Formula  Case  Functional  Remark  XPS chemical shift of Zr 3d5/2 from the substrate component [eV]
hydroxylated m-ZrO2(-111) slab with 4.5 bridge-bonded OH per nm² of surface  surface Zr atom (bonded to 6 O, and to O of the adsorbate; 1.2 Å below the adsorbate-free surface's top heavy atom) beside the adsorbed product of the step (O)2Zr(NEtMe)2* + H2O → (O)2Zr(NEtMe)(OH)* + HNEtMe (earlier: Zr(NEtMe)4 binds at O-H and loses NEtMe as HNEtMe, then the grafted group loses NEtMe as HNEtMe to another O-H), coverage 0.75 × 10¹⁴ cm⁻²  HSE06 ΔSCF on r2SCAN+rVV10 geometries  its lab check passed, but had no case like this; the product may have lower forms; less sure for a transition metal in a compound  0.32